{"compound": "Li2TlMnBr6", "space_group": "P-1", "system": "point defect V_Br[0] (site 3 of 3), 30 atoms/cell", "method": "HSE06", "theoretical widest band gap in the vicinity of the Fermi level [eV]": 2.330, "theoretical ε(lowest unoccupied) − ε(highest occupied) [eV]": 0.411, "cell spin magnetic moment [Bohr magnetons]": 13, "highest spin magnetic moment among all atomic sites [Bohr magnetons]": 4.613}
{"compound": "HfNb2C2", "space_group": "C2/m", "system": "V substituting for Nb, 1 in 14", "method": "HISS", "electronic density of states near the Fermi level (within about 0.4 eV) [states/eV per atom]": 0.233}
{"compound": "Ba2SH2", "space_group": "P-3m1", "system": "point defect As_S, substitution level 1/6", "method": "SCAN", "cell spin magnetic moment [Bohr magnetons]": 1, "highest spin magnetic moment among all atomic sites [Bohr magnetons]": 0.341}
{"compound": "NiPbF6", "space_group": "R-3", "method": "r²SCAN", "highest spin magnetic moment among all atomic sites [Bohr magnetons]": 1.745}
{"compound": "NaCl-type NdN", "system": "(110) surface, 8.8 Å slab", "method": "LDA", "electronic density of states near the Fermi level (within about 0.2 eV) [states/eV per atom]": 5.092, "spin polarization near the Fermi level [%]": 99.03, "highest spin magnetic moment among all atomic sites [Bohr magnetons]": 3.110}
{"compound": "Pt2NiCu3", "space_group": "C2/m", "system": "(100) surface, 15.6 Å slab", "method": "EAM (force field)", "surface energy σ [J/m²]": 2.53}
{"compound": "ScCu4Al", "space_group": "F-43m", "system": "point defect Sn_Al, substitution level 1/4", "method": "r²SCAN", "electronic density of states near the Fermi level (within about 0.4 eV) [states/eV per atom]": 0.259}
{"compound": "MgVN2", "space_group": "R-3m", "system": "(10-10) surface, 5.8 Å slab", "method": "r2SCAN+D3(BJ)-ATM", "electronic density of states near the Fermi level (within about 0.2 eV) [states/eV per atom]": 0.130, "spin polarization near the Fermi level [%]": 80.86, "highest spin magnetic moment among all atomic sites [Bohr magnetons]": 1.579}
{"compound": "InAl3P3Sb", "space_group": "R3m", "system": "point defect Mg_Al (next to 4 P), substitution level 1/12", "method": "r²SCAN", "remark": "doubtful: the moment doesn't fit the electron count, so bands are partly filled on this k-mesh", "cell spin magnetic moment [Bohr magnetons]": 0.556, "highest spin magnetic moment among all atomic sites [Bohr magnetons]": 0.068}
{"compound": "InGaAl3As5", "space_group": "Cm", "system": "point defect Cu_i[0], 30 atoms/cell", "method": "r²SCAN", "maximum atomic displacement in the host lattice [angstrom]": 0.094}
{"compound": "Li2SeI6", "space_group": "R-3", "method": "rVV10", "cell volume per atom [Å³/atom]": 33.2}
{"compound": "CuGePSe", "space_group": "R3m", "system": "point defect As_Se, substitution level 1/13", "method": "r2SCAN+SOC", "remark": "doubtful: it includes the strain energy of another functional's geometry", "substitutional energy [eV]": 0.95}